First-principles data

compound & system & functional & remark & energy change on moving the solute from a substitutional site in bulk Rh to the segregation site [eV] \\
\hline
Zr at the Σ5 (001) twist grain boundary in fcc Rh & substituting for Rh 1.1 Å from the boundary plane, one solute atom per 0.72 nm² & r2SCAN & this method missed its lab check & -0.23 \\
Ge at the coincidence interface of Rh(111) with Al-terminated α-Al2O3(0001) & substituting for Rh 3.2 Å from the interface plane, one solute atom per 0.75 nm², matched at 3:1 surface cells, rotated by 30°, Al2O3 strained by -2.2% and -2.2% & r2SCAN & not checked against measurements; an idealized interface, with no sites tried inside the Al2O3; the cell's two interfaces act on each other across the thin layer; the host has moments that may be an artifact & -0.33 \\